First-principles data

- BAs (boron arsenide) [F-43m], 1/6[11-2](111) slip, glide set, biaxially stretched by 2% parallel to the slip plane: r2SCAN meta-GGA (remark: not checked against measurements) γ<sub>us</sub> (normal relaxation only) 2279 mJ/m², u<sub>max</sub>/u<sub>slip</sub> on the γ-line, with relaxation only perpendicular to the slip plane 0.5, τ<sub>max</sub> (relaxed only along the normal) 38.57 GPa, generalized stacking fault energy (GSFE) at the end of the slip path, relaxed only normal to the fault plane 102 mJ/m²
- TaC (tantalum monocarbide) [Fm-3m], 1/2[1-10](110) slip, ε<sub>⊥</sub> = +3% (tension positive), energies as enthalpies at the resulting constant normal stress: LDA on r2SCAN geometries (remark: not checked against measurements) γ<sub>us</sub> (normal relaxation only) 1115 mJ/m²
- GaSb (gallium antimonide) [F-43m], 1/2[1-10](111) slip, glide-set slip: LDA on r2SCAN geometries (remark: not checked against measurements) γ<sub>us</sub> (normal relaxation only) 2666 mJ/m²
- InAs [P63mc], slip by 1/3[2-1-10] on (0001), in the shuffle set: HSE06 on r2SCAN geometries (remark: not checked against measurements; the cell has little or no gap) γ<sub>us</sub> (normal relaxation only) 904 mJ/m²